DFT results

NH3* dissociation to NH2* and H* on the Rh(111) surface at a Cp precoverage of 1.9 nm⁻², slab area 1.57 × 10⁻¹⁴ cm² per cell | r2SCAN+rVV10//rev-vdW-DF2 (remark: not checked against measurements; the slab's lower magnetic state isn't used) | ΔEr (each adsorbed species calculated separately) -0.01 eV
a-HfO2 with a surface OH coverage of 6.7 per nm², reaction O-H* + Hf(MeCp)2Me(OMe) → O-Hf(MeCp)2Me* + MeOH (Hf(MeCp)2Me(OMe) = methoxo(methyl)bis(methylcyclopentadienyl)hafnium) at a full inhibitor layer of (dimethylamino)trimethylsilane (bound by SiMe3(NMe2) + H* → SiC3H9* + C2H7N; 2.5 per nm²), less one molecule per cell,, in-plane cell area 1.19 nm², pressure of the gas 10 Pa | transition-state theory on optB88-vdW//r2SCAN+rVV10 (remark: not checked against measurements; one patch of a glass that a learned potential made; with estimated vibrations) | log10 of the rate constant from the adsorbed state in s⁻¹ at 250 °C -5.9
W(110) (clean surface), reaction [C2H3O2]* + Hf(OiPr)4 → OiPr* + [C2H3O2]Hf(OiPr)3* (Hf(OiPr)4 = tetraisopropoxohafnium) at a full inhibitor layer of acetic acid (bound by AcOH → C2H3O2* + ½ H2; 7.4 per nm²), less one molecule per cell,, in-plane cell area 1.48 nm², pressure of the gas 10 Pa | transition-state theory on optB88-vdW//r2SCAN+rVV10 (remark: not checked against measurements; from a constrained structure, not a true saddle; with estimated vibrations) | log10 of the rate constant from the adsorbed state in s⁻¹ at 250 °C -33.4
Ta(110) with its terrace covered by 3.3 Br per nm², etch step *TaBr3 + *Br → TaBr4(g) (the Ta is an adatom, and takes Br from the terrace), periodic surface cell, 1.23 nm² in area | RPBE//r2SCAN+rVV10 (remark: not checked against measurements; its electronic state is in doubt; the open-shell product is less sure) | E_des of the gaseous product 2.55 eV
amorphous multicomponent oxide with In, Ga and Zn cations in a mole ratio of 2:2:1, O atom (bonded to 2 In, 1 Ga and 1 Zn at 1.94 to 2.24 Å) (the 3rd highest in coupling of 3 such), quenched, defect-free, sample ID 1 | LAK on r2SCAN geometries (remark: such values missed their lab check; a learned potential made the glass) | ¹⁷O quadrupolar coupling constant C_Q -1.04 MHz
niobium disilicide (P6222, hexagonal), Si randomly substituted for Nb, 10% of Nb sites, equivalent to 3.2 per 100 total lattice sites, no thermal vibrations, isotropic average | PBEsol + Kubo-Greenwood (remark: not checked against measurements; many defects may have changed form on relaxing) | residual (zero-temperature) resistivity 164 μΩ cm | concentration-normalised residual resistivity of the defects 52 μΩ cm per % of sites
IGZO (P2/m, monoclinic), aluminum-vacancy pair (AlGa–VZn), Ga and Zn ordered in rows, charge -1, spin 1/2, about C1 symmetry, nucleus: O with 1 Ga at 1.90 Å and 1 Zn at 1.99 Å, with the most spin | hybrid DFT (HSE06) (remark: this charge is never the stable one) | p contribution to the site's PAW-sphere spin magnetisation 0.684 electrons
pentamolybdenum trisilicide (I4/mcm, tetragonal), exchange of a host Mo atom with a neighboring Mo vacancy, atom hopping 3.02 Å into the Mo(4b) position from Mo(16k), displacement (0.28, 0.08, 0.25) in lattice coordinates | RPBE (remark: not checked against measurements) | energy barrier Eb 3.52 eV | saddle-point energy relative to the final state of the forward jump 2.79 eV